First-principles data

the surface reaction MoI(ads) → Mo(ads) + I(ads) on hexagonal MoSi2(10-11) with Si termination was studied in harmonic transition-state theory on r2SCAN+rVV10//rev-vdW-DF2 (remark: the same calculation in rev-vdW-DF2 missed its lab check on barriers; the surface itself rearranges; the saddle is mainly another motion than the bond's breaking), where its log10 of the rate constant of the forward reaction in s⁻¹ at 200 °C equals 0.7, its log10 of the rate constant of the forward reaction in s⁻¹ at 300 °C equals 2.7, its log10 of the rate constant of the forward reaction in s⁻¹ at 400 °C equals 4.2 and its log10 of the site-normalized backward rate constant in s⁻¹ at unit coverages, 300 °C equals 9.8.
the reaction AlH3(N(CH3)3)* → AlH2(N(CH3)3)* + H* on Al-terminated RuAl(100) precovered with 1.9 tmm per nm² (1.07 nm² cell, tmm: trimethylenemethane) was studied in harmonic transition-state theory on rev-vdW-DF2 (remark: this method missed its lab check on clean surfaces' barriers; may be too fast, as any rise to the separated fragments isn't counted), where its log10 of the rate constant of the forward reaction in s⁻¹ at 200 °C equals 3.4, its log10 of the rate constant of the forward reaction in s⁻¹ at 300 °C equals 5.1, its log10 of the rate constant of the forward reaction in s⁻¹ at 400 °C equals 6.3 and its log10 of the reactive sticking coefficient at 300 °C, neglecting site blocking by the layer equals 0.0.
the loss of one H atom from adsorbed CH3C(CH)O to the Ru(10-15) surface, leaving CH3C(C)O* and H* was studied in harmonic transition-state theory on RPBE//rev-vdW-DF2, where its log10 of the rate constant of the forward reaction in s⁻¹ at 200 °C equals 12.9, its log10 of the rate constant of the forward reaction in s⁻¹ at 300 °C equals 12.9, its log10 of the rate constant of the forward reaction in s⁻¹ at 400 °C equals 13.0 and its log10 of the site-normalized backward rate constant in s⁻¹ at unit coverages, 300 °C equals 5.3.
Within harmonic transition-state theory on optB88-vdW//rev-vdW-DF2, the conversion of Ir(cyclo[C(CHCH3)CHCHCHCH])* to Ir* and cyclo[C(CHCH3)CHCHCHCH]* on IrAl(110) with both Al and Ir in the terminating layer (remark: the same calculation in rev-vdW-DF2 missed its lab check on barriers; a much lower path may exist) is found to have a log10 of the rate constant of the forward reaction in s⁻¹ at 200 °C of 0.1, a log10 of the rate constant of the forward reaction in s⁻¹ at 300 °C of 2.4, a log10 of the rate constant of the forward reaction in s⁻¹ at 400 °C of 4.1 and a log10 of the site-normalized backward rate constant in s⁻¹ at unit coverages, 300 °C of 7.1.
Within harmonic transition-state theory on rev-vdW-DF2, the reaction Rh(acac)(cod)* → Rh(cyclo[CH2CH2CHCHCH2CHCHCH])(acac)* + H* on Rh(111) precovered with 0.6 acac per nm² (1.57 nm² cell, acac: acetylacetonate, cod: 1,5-cyclooctadiene) (remark: this method missed its lab check on clean surfaces' barriers; may be too fast, as any rise to the separated fragments isn't counted) is found to have a log10 of the rate constant of the forward reaction in s⁻¹ at 200 °C of 6.9, a log10 of the rate constant of the forward reaction in s⁻¹ at 300 °C of 8.0, a log10 of the rate constant of the forward reaction in s⁻¹ at 400 °C of 8.8 and a log10 of the reactive sticking coefficient at 300 °C, neglecting site blocking by the layer of 0.0.
Within harmonic transition-state theory on r2SCAN+rVV10//rev-vdW-DF2, the reaction SiHCl2* → SiCl2* + H* on Mo(110) (remark: the same calculation in rev-vdW-DF2 missed its lab check on barriers; further bonds break past the saddle) is found to have a log10 of the rate constant of the forward reaction in s⁻¹ at 200 °C of 12.6, a log10 of the rate constant of the forward reaction in s⁻¹ at 300 °C of 12.8, a log10 of the rate constant of the forward reaction in s⁻¹ at 400 °C of 12.9 and a log10 of the site-normalized backward rate constant in s⁻¹ at unit coverages, 300 °C of 10.6.
the BN(a) → B(a) + N(a) dissociation step on the Ir(211) facet was studied in harmonic transition-state theory on r2SCAN+rVV10//rev-vdW-DF2 (remark: the same calculation in rev-vdW-DF2 missed its lab check on barriers; the barrier may be too low, as DFT didn't follow the whole path), where its log10 of the rate constant of the forward reaction in s⁻¹ at 200 °C equals -0.6, its log10 of the rate constant of the forward reaction in s⁻¹ at 300 °C equals 1.8, its log10 of the rate constant of the forward reaction in s⁻¹ at 400 °C equals 3.4 and its log10 of the site-normalized backward rate constant in s⁻¹ at unit coverages, 300 °C equals 0.2.
the reaction TiCpCl* → TiCl* + (Cp)* on Si-terminated C54-TiSi2(111) was studied in harmonic transition-state theory on RPBE//rev-vdW-DF2 (remark: the saddle is mainly another motion than the bond's breaking), where its log10 of the rate constant of the forward reaction in s⁻¹ at 200 °C equals 1.2, its log10 of the rate constant of the forward reaction in s⁻¹ at 300 °C equals 3.3 and its log10 of the rate constant of the forward reaction in s⁻¹ at 400 °C equals 4.8.
the decomposition of surface-bound Mo(PF3)6 to surface-bound Mo(PF3)5 and PF3 on silicon-terminated Mo3Si(110) was studied in harmonic transition-state theory on optB88-vdW//rev-vdW-DF2 (remark: the same calculation in rev-vdW-DF2 missed its lab check on barriers), where its log10 of the rate constant of the forward reaction in s⁻¹ at 200 °C equals 0.4, its log10 of the rate constant of the forward reaction in s⁻¹ at 300 °C equals 2.7, its log10 of the rate constant of the forward reaction in s⁻¹ at 400 °C equals 4.3 and its log10 γ at 300 °C, γ = reaction probability per gas-surface collision equals -10.0.
Within harmonic transition-state theory on rev-vdW-DF2, the decomposition of surface-bound CH3NC(CH2)NCH3 to surface-bound CH3NCNCH3 and CH2 on silicon-terminated CoSi2(111) (remark: this method missed its lab check on barriers; no saddle, as the path falls straight to the products) is found to have a log10 of the rate constant of the forward reaction in s⁻¹ at 200 °C of 2.3, a log10 of the rate constant of the forward reaction in s⁻¹ at 300 °C of 4.5, a log10 of the rate constant of the forward reaction in s⁻¹ at 400 °C of 6.0 and a log10 of the site-normalized backward rate constant in s⁻¹ at unit coverages, 300 °C of 3.3.
Within harmonic transition-state theory on optB88-vdW//rev-vdW-DF2, Hf(NH2)Cl2(ads) → Hf(NH2)Cl(ads) + Cl(ads) on HfN(100) with mixed Hf/N termination (remark: the same calculation in rev-vdW-DF2 missed its lab check on barriers) is found to have a log10 of the rate constant of the forward reaction in s⁻¹ at 200 °C of 9.7, a log10 of the rate constant of the forward reaction in s⁻¹ at 300 °C of 10.2 and a log10 of the rate constant of the forward reaction in s⁻¹ at 400 °C of 10.6.
the reaction Al(Me-amd)(CH3)* → Al(Me-amd)* + CH3* on Al/Sc-terminated Al3Sc(111) (Me-amd: N,N'-dimethylacetamidinate) was studied in harmonic transition-state theory on r2SCAN+rVV10//rev-vdW-DF2 (remark: the same calculation in rev-vdW-DF2 missed its lab check on barriers), where its log10 of the rate constant of the forward reaction in s⁻¹ at 200 °C equals 1.7, its log10 of the rate constant of the forward reaction in s⁻¹ at 300 °C equals 3.6, its log10 of the rate constant of the forward reaction in s⁻¹ at 400 °C equals 5.0 and its log10 of the site-normalized backward rate constant in s⁻¹ at unit coverages, 300 °C equals 7.3.
Within harmonic transition-state theory on optB88-vdW//rev-vdW-DF2, the reaction cyclo[C(CH2CH3)(SiH3)CHCHCHCH]* → cyclo[C(CH2CH3)(SiH2)CHCHCHCH]* + H* on Ru/Si-terminated CsCl-type RuSi(110) (remark: the same calculation in rev-vdW-DF2 missed its lab check on barriers; it probably has a faster way to split) is found to have a log10 of the rate constant of the forward reaction in s⁻¹ at 200 °C of 10.8, a log10 of the rate constant of the forward reaction in s⁻¹ at 300 °C of 11.2, a log10 of the rate constant of the forward reaction in s⁻¹ at 400 °C of 11.6, a log10 of the site-normalized backward rate constant in s⁻¹ at unit coverages, 300 °C of 10.4 and a log10 γ at 300 °C, γ = reaction probability per gas-surface collision of 0.0.
the reaction Al(iPr-amd)I* → AlI* + iPr-amd* on Al/Co-terminated CoAl(110) (iPr-amd: N,N'-diisopropylacetamidinate) was studied in harmonic transition-state theory on optB88-vdW//rev-vdW-DF2 (remark: the same calculation in rev-vdW-DF2 missed its lab check on barriers; a bond is so stretched that an adsorbate may be little more than its pieces; the program warned about an electronic state; the barrier may be far too high, as the path may not begin at the reactant's lowest pose), where its log10 of the rate constant of the forward reaction in s⁻¹ at 200 °C equals -5.2, its log10 of the rate constant of the forward reaction in s⁻¹ at 300 °C equals -2.5 and its log10 of the rate constant of the forward reaction in s⁻¹ at 400 °C equals -0.5.
the splitting of surface-bound MoOBr3 into surface-bound MoBr3 and one oxygen adatom on the (001) face of beta-Mo2N terminated by molybdenum and nitrogen was studied in harmonic transition-state theory on RPBE//rev-vdW-DF2 (remark: a much lower path may exist; a reactant or product has no intact minimum), where its log10 of the rate constant of the forward reaction in s⁻¹ at 200 °C equals -4.1, its log10 of the rate constant of the forward reaction in s⁻¹ at 300 °C equals -1.1 and its log10 of the rate constant of the forward reaction in s⁻¹ at 400 °C equals 1.1.
dissociation of adsorbed AlCl3 into AlCl2* and Cl* on Al-terminated θ-CuAl2(001) was studied in harmonic transition-state theory on optB88-vdW//rev-vdW-DF2 (remark: the same calculation in rev-vdW-DF2 missed its lab check on barriers), where its log10 of the rate constant of the forward reaction in s⁻¹ at 200 °C equals 10.0, its log10 of the rate constant of the forward reaction in s⁻¹ at 300 °C equals 10.5, its log10 of the rate constant of the forward reaction in s⁻¹ at 400 °C equals 10.8, its log10 of the site-normalized backward rate constant in s⁻¹ at unit coverages, 300 °C equals 10.1 and its log10 γ at 300 °C, γ = reaction probability per gas-surface collision equals 0.0.
the transfer of SiI3 from adsorbed cyclo[CH(SiI3)CHCHCHCH] to the Ni-terminated (100) face of δ-Ni2Si (axis order b < a < c) to leave adsorbed Cp was studied in harmonic transition-state theory on rev-vdW-DF2 (remark: this method missed its lab check on barriers), where its log10 of the rate constant of the forward reaction in s⁻¹ at 200 °C equals 7.6, its log10 of the rate constant of the forward reaction in s⁻¹ at 300 °C equals 8.7, its log10 of the rate constant of the forward reaction in s⁻¹ at 400 °C equals 9.5, its log10 of the site-normalized backward rate constant in s⁻¹ at unit coverages, 300 °C equals -5.3 and its log10 γ at 300 °C, γ = reaction probability per gas-surface collision equals 0.0.
the elementary step AlH(CH3)2I* + * → AlH(CH3)2* + I* on Al3Ti(110) with Al termination was studied in harmonic transition-state theory on rev-vdW-DF2 (remark: this method missed its lab check on barriers; a bond is so stretched that an adsorbate may be little more than its pieces; the path may not begin at the reactant's pose), where its log10 of the rate constant of the forward reaction in s⁻¹ at 200 °C equals 10.5, its log10 of the rate constant of the forward reaction in s⁻¹ at 300 °C equals 10.7 and its log10 of the rate constant of the forward reaction in s⁻¹ at 400 °C equals 10.9.
the elementary step CHNC* → CH* + CN* on CoSi(100) with mixed Co/Si termination was studied in harmonic transition-state theory on optB88-vdW//rev-vdW-DF2 (remark: the same calculation in rev-vdW-DF2 missed its lab check on barriers), where its log10 of the rate constant of the forward reaction in s⁻¹ at 200 °C equals 4.3, its log10 of the rate constant of the forward reaction in s⁻¹ at 300 °C equals 5.9, its log10 of the rate constant of the forward reaction in s⁻¹ at 400 °C equals 7.1 and its log10 of the site-normalized backward rate constant in s⁻¹ at unit coverages, 300 °C equals 4.4.
the elementary step CH3F* + * → CH3* + F* on NbSi2(10-12) with Si termination was studied in harmonic transition-state theory on r2SCAN+rVV10//rev-vdW-DF2 (remark: the same calculation in rev-vdW-DF2 missed its lab check on barriers; a structure isn't fully relaxed), where its log10 of the rate constant of the forward reaction in s⁻¹ at 200 °C equals 5.7, its log10 of the rate constant of the forward reaction in s⁻¹ at 300 °C equals 7.1, its log10 of the rate constant of the forward reaction in s⁻¹ at 400 °C equals 8.0, its log10 of the site-normalized backward rate constant in s⁻¹ at unit coverages, 300 °C equals -13.6 and its log10 γ at 300 °C, γ = reaction probability per gas-surface collision equals -5.4.
CH2CH dissociation into CH2 and CH on the Si-terminated (011) surface of IrSi (lattice axes b < a < c) was studied in harmonic transition-state theory on optB88-vdW//rev-vdW-DF2 (remark: the same calculation in rev-vdW-DF2 missed its lab check on barriers), where its log10 of the rate constant of the forward reaction in s⁻¹ at 200 °C equals -2.5, its log10 of the rate constant of the forward reaction in s⁻¹ at 300 °C equals 0.2, its log10 of the rate constant of the forward reaction in s⁻¹ at 400 °C equals 2.2 and its log10 of the site-normalized backward rate constant in s⁻¹ at unit coverages, 300 °C equals 7.6.
the reaction C2H4* → CH2CH* + H* on N/Ti-terminated TiN(100) was studied in harmonic transition-state theory on RPBE//rev-vdW-DF2 (remark: the reactant is unbound in this method, so this means little), where its log10 of the rate constant of the forward reaction in s⁻¹ at 200 °C equals -1.0, its log10 of the rate constant of the forward reaction in s⁻¹ at 300 °C equals 1.3 and its log10 of the rate constant of the forward reaction in s⁻¹ at 400 °C equals 2.9.
Within harmonic transition-state theory on RPBE//rev-vdW-DF2, the reaction NH* + O* → OH* + N* on Ni/Si-terminated NiSi(010) (axes b < a < c) is found to have a log10 of the site-normalized forward rate constant in s⁻¹ at unit coverages, 200 °C of -3.2, a log10 of the site-normalized forward rate constant in s⁻¹ at unit coverages, 300 °C of -0.4, a log10 of the site-normalized forward rate constant in s⁻¹ at unit coverages, 400 °C of 1.6 and a log10 of the site-normalized backward rate constant in s⁻¹ at unit coverages, 300 °C of 4.2.
Within harmonic transition-state theory on rev-vdW-DF2, Ta(CH3)(NH2)Cl2_ad + H_ad → Ta(NH2)Cl2_ad + CH4_ad on TaN(10-11) (ε phase, N-terminated) (remark: this method missed its lab check on barriers; a lower path, on which other bonds change too, may exist; a much lower path may exist) is found to have a log10 of the site-normalized forward rate constant in s⁻¹ at unit coverages, 200 °C of -5.5, a log10 of the site-normalized forward rate constant in s⁻¹ at unit coverages, 300 °C of -2.1, a log10 of the site-normalized forward rate constant in s⁻¹ at unit coverages, 400 °C of 0.3 and a log10 of the site-normalized backward rate constant in s⁻¹ at unit coverages, 300 °C of 1.0.
Within harmonic transition-state theory on r2SCAN+rVV10//rev-vdW-DF2, Pt(111): cyclo[C(CH3)CH2CH2CH2CH2]* → cyclo[C(CH3)CH2CH2CH2CH]* + H* (remark: the same calculation in rev-vdW-DF2 missed its lab check on barriers) is found to have a log10 of the rate constant of the forward reaction in s⁻¹ at 200 °C of 8.8, a log10 of the rate constant of the forward reaction in s⁻¹ at 300 °C of 9.5, a log10 of the rate constant of the forward reaction in s⁻¹ at 400 °C of 10.0 and a log10 of the site-normalized backward rate constant in s⁻¹ at unit coverages, 300 °C of 3.8.
Within harmonic transition-state theory on r2SCAN+rVV10//rev-vdW-DF2, CHCHC dissociation into CHC and CH on the Si-terminated (011) surface of PtSi (lattice axes b < a < c) (remark: the same calculation in rev-vdW-DF2 missed its lab check on barriers) is found to have a log10 of the rate constant of the forward reaction in s⁻¹ at 200 °C of -6.2, a log10 of the rate constant of the forward reaction in s⁻¹ at 300 °C of -2.6 and a log10 of the rate constant of the forward reaction in s⁻¹ at 400 °C of 0.0.
the reaction Sc(MeCp)2* → Sc(cyclo[C(CH2)CHCHCHCH])(MeCp)* + H* on Sc/Si-terminated ScSi(010) (axes c < a < b) was studied in harmonic transition-state theory on r2SCAN+rVV10//rev-vdW-DF2 (remark: the same calculation in rev-vdW-DF2 missed its lab check on barriers; the barrier may be too low, as DFT didn't follow the whole path), where its log10 of the rate constant of the forward reaction in s⁻¹ at 200 °C equals 1.0, its log10 of the rate constant of the forward reaction in s⁻¹ at 300 °C equals 3.1, its log10 of the rate constant of the forward reaction in s⁻¹ at 400 °C equals 4.6 and its log10 of the site-normalized backward rate constant in s⁻¹ at unit coverages, 300 °C equals 2.7.
Within harmonic transition-state theory on rev-vdW-DF2, bond cleavage in SiI2N(CH3)2* to yield N(CH3)2* and SiI2* on the Si-terminated TiSi(210) slab (bulk cell with b < c < a) (remark: this method missed its lab check on barriers; the barrier may be too low, as DFT didn't follow the whole path) is found to have a log10 of the rate constant of the forward reaction in s⁻¹ at 200 °C of -2.6, a log10 of the rate constant of the forward reaction in s⁻¹ at 300 °C of 0.0 and a log10 of the rate constant of the forward reaction in s⁻¹ at 400 °C of 1.8.
the loss of one F atom from adsorbed CF2O to the Co(0001) surface, leaving CFO* and F* was studied in harmonic transition-state theory on optB88-vdW//rev-vdW-DF2 (remark: the same calculation in rev-vdW-DF2 missed its lab check on barriers), where its log10 of the rate constant of the forward reaction in s⁻¹ at 200 °C equals 12.4, its log10 of the rate constant of the forward reaction in s⁻¹ at 300 °C equals 12.5, its log10 of the rate constant of the forward reaction in s⁻¹ at 400 °C equals 12.5, its log10 of the site-normalized backward rate constant in s⁻¹ at unit coverages, 300 °C equals 2.6 and its log10 γ at 300 °C, γ = reaction probability per gas-surface collision equals -0.2.
amidinate ligand loss from adsorbed Al(iPr-amd)Cl2 to give AlCl2* and iPr-amd* on the mixed Al–Ni termination of NiAl(110) (iPr-amd: N,N'-diisopropylacetamidinate) was studied in harmonic transition-state theory on RPBE//rev-vdW-DF2 (remark: the reactant is unbound in this method, so this means little), where its log10 of the rate constant of the forward reaction in s⁻¹ at 200 °C equals 6.5, its log10 of the rate constant of the forward reaction in s⁻¹ at 300 °C equals 7.6 and its log10 of the rate constant of the forward reaction in s⁻¹ at 400 °C equals 8.4.